Calculated properties

ordered Ge₁.₅Si₁.₅N₄ in R3, rhombohedral, (0001)-plane biaxial strain: -4.5%, cell clamped out of plane by GLLB-SC => conduction-band effective mass 0.40 m_e
Ga₄N₃Cl₃, free-standing 2D crystal, +1% uniaxial strain along the shortest lattice vector by LDA => conduction-band effective mass 0.36 m_e
Ti₂ScKO₆ in P4/mmm, tetragonal by PBEsol => conduction-band effective mass 0.65 m_e
ZnN₄H₈Br₂ in C2/m, monoclinic, (001)-plane biaxial strain: +2%, cell clamped out of plane by PBEsol => conduction-band effective mass 0.58 m_e
AlNbO4 in Cmmm, +2% biaxial strain in the (001) plane, other dimensions held by PBE => conduction-band effective mass 0.83 m_e
AlGa₆P₂As₅ in R3m, rhombohedral by SCAN (remark: doubtful: the cell isn't fully relaxed) => conduction-band effective mass 0.08 m_e
ZrO2 in P42/nmc, -1.2% biaxial strain in the (110) plane by revPBE => conduction-band effective mass 0.81 m_e
PbCsIF₂ in P4/mmm, tetragonal by PBEsol => conduction-band effective mass 0.23 m_e